First-principles data

We ran r2SCAN on NiSi2 (Fm-3m) (+4.5% shear strain between [110] and [001]) and found that its DOS within ~0.2 eV of E_F is 0.283 states/eV per atom, its average Fermi velocity is 6.345 10⁵ m/s, its E_strained − E_unstrained is 8.339 meV/atom and its shearing stress (τ) is 4.327 GPa. When ordered GaTe0.5S0.5 (R3m, no. 160) is calculated with PBEsol, the DOS within ~0.2 eV of E_F is 0.261 states/eV per atom and the average Fermi velocity is 7.076 10⁵ m/s. We ran vdW-DF3-opt1 on Hf3WCN3 (Amm2, no. 38) and found that its DOS within ~0.2 eV of E_F is 0.316 states/eV per atom. We ran SCAN on Mo2S2SeTe (P3m1) and found that its DOS within ~0.2 eV of E_F is 0.333 states/eV per atom. When ordered Sn0.25Si0.75 (Cmcm, no. 63) ((001) in-plane biaxial strain of -1%) is calculated with AM05, the DOS within ~0.2 eV of E_F is 0.126 states/eV per atom. When the Ti-Mo-Au compound Ti3Mo3Au2 (R32, no. 155) is calculated with r²SCAN+rVV10, the DOS within ~0.2 eV of E_F is 0.949 states/eV per atom. We ran HSE06 on Sb3Al2N5 (I-4m2) and found that its DOS within ~0.2 eV of E_F is 0.147 states/eV per atom. We ran r2SCAN on the V-Ag compound V3Ag4 (P6/mmm, no. 191) (remark: doubtful: the average over energy may be far from the value at the Fermi level itself, and can even change the other way) and found that its DOS within ~0.2 eV of E_F is 0.662 states/eV per atom.